Within r2SCAN, MgIn3 (space group Pm-3m) is found to have a formation energy of -0.07 eV/atom.
rhombohedral lanthanum carbide La2C (space group #166) was studied in r2SCAN+rVV10, where its formation energy equals -0.22 eV/atom.
Within r2SCAN, Sc6RuTe2 (space group P-62m) is found to have a formation energy of -0.79 eV/atom.
orthorhombic sodium hydrogen cyanamide (space group #57) was studied in PBE0, where its formation energy equals -0.28 eV/atom.
Within r2SCAN, orthorhombic thallium calcium oxide Tl2Ca3O6 (space group #55) is found to have a formation energy of -2.13 eV/atom.
monoclinic Rb16K7SrRh8Cl48 (space group #8) was studied in r2SCAN, where its formation energy equals -1.74 eV/atom.
Fe3Co4Si (space group I4/mmm) was studied in PBEsol, where its formation energy equals -0.20 eV/atom.
orthorhombic SrPbGeO4 (space group #19) was studied in r2SCAN+rVV10, where its formation energy equals -2.22 eV/atom.